| Crystal | Symmetry | Case | Method | Remark | Result |
|---|---|---|---|---|---|
| cubic diamond (C) | - | ε_biax = +1.2% in the (110) plane | DFT-PBEsol | - | energy difference ΔE with respect to the unstrained lattice 5.702 meV/atom; average in-plane normal stress (+ tensile, − compressive) 14.33 GPa |
| Hf4IrAu | #123 | +3% strain applied along the [001] axis | DFT-PBEsol | doubtful | energy difference ΔE with respect to the unstrained lattice 5.365 meV/atom |
| KNaTl2I4 | #10 | -3% strain applied along the [100] axis | DFT (LDA) | - | energy difference ΔE with respect to the unstrained lattice 1.340 meV/atom; uniaxial stress (tension positive) -0.362 GPa |
| WSnO4 | Pnna | +1% biaxial strain in the (001) plane | PET-OMat-S (machine-learned potential) | - | energy difference ΔE with respect to the unstrained lattice 1.461 meV/atom; average in-plane normal stress (+ tensile, − compressive) 1.609 GPa |
| BiTeF | #156 | -0.8% strain applied along the [11-20] axis | rVV10 | doubtful: it relaxed to a cell whose proportions differ from the given one's by over 8% | energy difference ΔE with respect to the unstrained lattice 0.290 meV/atom; uniaxial stress (tension positive) -0.450 GPa |
| Ba2InO3F | P4/nmm | +1% biaxial strain in the (001) plane | DFT-PBEsol | - | energy difference ΔE with respect to the unstrained lattice 1.591 meV/atom; average in-plane normal stress (+ tensile, − compressive) 1.470 GPa |
| bcc Na | - | ε_biax = -0.75% in the (111) plane | DFT-PBEsol | doubtful: the k-mesh, or the interpolation on it, may be too coarse | energy difference ΔE with respect to the unstrained lattice 0.135 meV/atom |
| Ga3AlAs2Sb2 | #25 | ε_biax = +1.6% in the (100) plane | DFT (LDA) | - | energy difference ΔE with respect to the unstrained lattice 4.659 meV/atom; average in-plane normal stress (+ tensile, − compressive) 1.762 GPa |
| Bi3S3O2 | #139 | ε_biax = +1.6% in the (001) plane | PET-OMat-S+D3(BJ) (machine-learned potential) | - | energy difference ΔE with respect to the unstrained lattice 5.911 meV/atom; average in-plane normal stress (+ tensile, − compressive) 2.775 GPa |
| LaH2I | #166 | [11-20]–[1-100] shear strain: +4.5% | PET-MAD-S 1.6+D3(BJ) (machine-learned potential) | - | energy difference ΔE with respect to the unstrained lattice 4.685 meV/atom; τ 1.611 GPa |
| Be2SnSiAs4 | #82 | ε_biax = +1.6% in the (110) plane | r²SCAN+rVV10 | - | energy difference ΔE with respect to the unstrained lattice 5.597 meV/atom; average in-plane normal stress (+ tensile, − compressive) 2.693 GPa |
| Tl2HgSiSe4 | #121 | [110]–[001] shear strain: +1.2% | SevenNet-0 (machine-learned potential) | - | energy difference ΔE with respect to the unstrained lattice 0.025 meV/atom; τ 0.025 GPa |
| cinnabar CdTe | - | ε_biax = +2.4% in the (10-10) plane | PET-MAD-S 1.6 (machine-learned potential) | - | energy difference ΔE with respect to the unstrained lattice 7.601 meV/atom; average in-plane normal stress (+ tensile, − compressive) 1.576 GPa |
| AlBNP | P3m1 | -1.5% biaxial strain in the (0001) plane | vdW-DF3-opt2 | - | energy difference ΔE with respect to the unstrained lattice 7.345 meV/atom; average in-plane normal stress (+ tensile, − compressive) -6.902 GPa |
| ZrTi2Se6 | #148 | ε_biax = +1.5% in the (0001) plane | HSE06+D3(BJ) | - | energy difference ΔE with respect to the unstrained lattice 4.458 meV/atom; average in-plane normal stress (+ tensile, − compressive) 2.218 GPa |
| GeTe2 | Fdd2 | +3% biaxial strain in the (001) plane | PET-OMat-S+D3(BJ) (machine-learned potential) | - | energy difference ΔE with respect to the unstrained lattice 5.757 meV/atom; average in-plane normal stress (+ tensile, − compressive) 0.839 GPa |
| In3AlAs4 | #156 | under biaxial strain of +1.5% in the (0001) plane, other dimensions fixed | DFT (r2SCAN) | - | energy difference ΔE with respect to the unstrained lattice 5.478 meV/atom; average in-plane normal stress (+ tensile, − compressive) 2.093 GPa |
| Sr5Se4Te | #71 | +2.4% strain applied along the [001] axis | PET-OMat-S (machine-learned potential) | - | energy difference ΔE with respect to the unstrained lattice 3.128 meV/atom; uniaxial stress (tension positive) 1.293 GPa |
| TaRuSb | #216 | +2.4% strain applied along the [001] axis | DFT (r2SCAN) | - | energy difference ΔE with respect to the unstrained lattice 6.675 meV/atom; uniaxial stress (tension positive) 4.601 GPa |
| AgZn2InSe4 | #121 | under biaxial strain of -4.5% in the (001) plane, other dimensions fixed | DFT (r2SCAN) | - | energy difference ΔE with respect to the unstrained lattice 43.74 meV/atom; average in-plane normal stress (+ tensile, − compressive) -6.830 GPa |
| two-layer pseudowollastonite (CaSiO3) | C2/c | +2% biaxial strain in the (001) plane | rigid-ion Morse (force field) | - | energy difference ΔE with respect to the unstrained lattice 2.382 meV/atom; average in-plane normal stress (+ tensile, − compressive) 1.337 GPa |
| Mg2HgZn2Te5 | #160 | [0001]–[11-20] shear strain: +4.5% | DFT (LDA) | - | energy difference ΔE with respect to the unstrained lattice 2.176 meV/atom; τ 0.497 GPa |
| Sc2SiGeSe6 | #146 | under biaxial strain of -4.5% in the (0001) plane, other dimensions fixed | DFT (LDA) | - | energy difference ΔE with respect to the unstrained lattice 41.30 meV/atom; average in-plane normal stress (+ tensile, − compressive) -6.942 GPa |
| Sc3InN4 | #139 | -1% strain applied along the [001] axis | DFT (r2SCAN) | - | energy difference ΔE with respect to the unstrained lattice 1.221 meV/atom; uniaxial stress (tension positive) -3.124 GPa |